DFT results

The (10-10) surface plane of Mn3Cr2V4 (#164) (13.9 Å thin film) was studied in PET-OMat-S (machine-learned potential), where its γ_surf equals 3.20 J/m².
Within r2SCAN meta-GGA, Cd at the Ag position in Ag3CrSe4 (#215) (dopant: Cd, 16.7%) is found to have an a of 6.248 Å, an average distance from the dopant site to its 4 nearest neighbors of 2.647 Å and a change in average atomic volume of 1.908 %.
Within DFT (PBEsol), the (100) surface of Sr3AsBi (Pmmn) (7.2 Å film) is found to have a conduction band minimum below the vacuum level of 3.69 eV.
A neutral Si-on-Ge antisite in Si6C5Ge (#21) (relative to the pure elements, supercell of 48 atoms) was studied in HSE06 hybrid DFT (remark: doubtful: the cell isn't fully relaxed), where its formation energy E_f equals -0.35 eV.